formula  space group  functional  average nearest-neighbor distance around Ba (CN = 7) [angstrom]
Ba2CaIn2Sb4  C2/m  DFT-r2SCAN  3.652